{"formula": "Ba2BiInS5", "sg": "Cmc21", "case": "on the r2SCAN+rVV10 structure", "xc": "B3LYP", "calculated band gap [eV]": 2.60, "measured": "band gap = 1.55 eV"}
{"formula": "Pb7Bi4Se13", "sg": "C2/m, monoclinic", "case": "geometry optimized at the r²SCAN+rVV10 level", "xc": "DD-r2SCANH", "calculated least direct gap [eV]": 1.02, "measured": "band gap = 0.29 eV (monoclinic)"}
{"formula": "lakargiite (calcium zirconium oxide)", "xc": "DFT-LDA", "elastic constant C33 [GPa]": 277, "elastic constant C44 [GPa]": 82.8, "elastic constant C66 [GPa]": 96.8}
{"formula": "B2 NiAl", "sg": "Pm-3m", "xc": "r2SCAN, Reuss's bound at 300 K", "bulk modulus [GPa]": 168, "measured": "bulk modulus = 166 GPa"}